With HSE06 hybrid DFT, we obtain for GeS2 (P3121) a lattice constant a of 5.913 Å, a lattice constant c of 7.010 Å, a density of 3.209 g/cm³, a mean distance to the nearest neighbour of 2.227 Å, a shortest distance from Ge to its first shell of neighbours of 2.227 Å and a longest distance from Ge to its first shell of neighbours of 2.239 Å. In experiments on GeS2 (phase not stated), the density is 2.94 g/cm³ (287 K). Calculations on W2RuPt (Pmmm) with r2SCAN meta-GGA yield a lattice constant a of 2.768 Å, a lattice constant b of 3.918 Å, a lattice constant c of 5.531 Å, a density of 18.38 g/cm³ and a mean distance to the nearest neighbour of 2.680 Å. Calculations on KLiCu2Br4 (I222) (-1% [010] uniaxial strain) with HSE06 hybrid DFT yield a lattice constant a of 6.834 Å, a lattice constant b of 7.971 Å, a lattice constant c of 8.612 Å, a density of 3.488 g/cm³, a mean distance to the nearest neighbour of 2.469 Å and a shortest distance from Cu to its first shell of neighbours of 2.283 Å. With r2SCAN meta-GGA, we obtain for BaAu2Sn2 (P2_1/m) a lattice constant a of 4.880 Å, a lattice constant b of 4.825 Å, a lattice constant c of 11.18 Å, a density of 9.699 g/cm³, a mean distance to the nearest neighbour of 2.921 Å and a β of the conventional cell of 91.14 °. With GGA-PBEsol, we obtain for B2 YZn (Pm-3m) (under an applied pressure of 2 GPa) a lattice constant a of 3.486 Å, a density of 6.048 g/cm³, a mean distance to the nearest neighbour of 3.019 Å, a shortest distance from Zn to its first shell of neighbours of 3.019 Å, a longest distance from Zn to its first shell of neighbours of 3.019 Å and a change in volume of -2.847 %. When YZn (CsCl type, Pm-3m) at ambient pressure is measured, a = 3.577 Å (298 K). Calculations on InGa2AlP4 (P-42m) (+1% (001) biaxial strain) with r2SCAN meta-GGA yield a lattice constant a of 5.617 Å, a lattice constant c of 5.529 Å, a density of 3.857 g/cm³, a mean distance to the nearest neighbour of 2.403 Å, a shortest distance from In to its first shell of neighbours of 2.519 Å and a longest distance from In to its first shell of neighbours of 2.519 Å. With r2SCAN meta-GGA, we obtain for Li2TlGaTe4 (I-4) (-1% [001] uniaxial strain) a lattice constant a of 6.468 Å, a lattice constant c of 12.32 Å, a density of 5.147 g/cm³, a mean distance to the nearest neighbour of 2.694 Å, a shortest distance from Te to its first shell of neighbours of 2.628 Å and a longest distance from Te to its first shell of neighbours of 2.874 Å. Calculations on In3BN4 (P-43m) (at 9 GPa) with r2SCAN meta-GGA yield a lattice constant a of 4.570 Å, a density of 7.154 g/cm³, a mean distance to the nearest neighbour of 1.807 Å, a shortest distance from B to its first shell of neighbours of 1.615 Å, a longest distance from B to its first shell of neighbours of 1.615 Å and a change in volume of -4.510 %. Calculations on AgAlSiSe4 (I-4) (+2% [001] uniaxial strain) with r2SCAN meta-GGA yield a lattice constant a of 5.774 Å, a lattice constant c of 10.43 Å, a density of 4.573 g/cm³, a mean distance to the nearest neighbour of 2.362 Å, a shortest distance from Si to its first shell of neighbours of 2.293 Å and a longest distance from Si to its first shell of neighbours of 2.293 Å. Calculations on B2Cl3I3 (P-6) (under an applied pressure of 1.5 GPa) with HSE06+D3 yield a lattice constant a of 6.661 Å, a lattice constant c of 6.498 Å, a density of 3.383 g/cm³, a mean distance to the nearest neighbour of 1.915 Å, a shortest distance from I to its first shell of neighbours of 2.098 Å and a longest distance from I to its first shell of neighbours of 2.098 Å. With HSE06 hybrid DFT, we obtain for CsSrBi (P4/nmm) a lattice constant a of 5.796 Å, a lattice constant c of 9.045 Å, a density of 4.694 g/cm³, a mean distance to the nearest neighbour of 3.578 Å and a mean distance from Sr to its 4 nearest neighbours of 3.400 Å. Calculations on Ir4Pt (I4/m) with r2SCAN meta-GGA yield a lattice constant a of 6.107 Å, a lattice constant c of 3.863 Å, a density of 22.22 g/cm³, a mean distance to the nearest neighbour of 2.698 Å and a mean distance from Pt to its 12 nearest neighbours of 2.739 Å.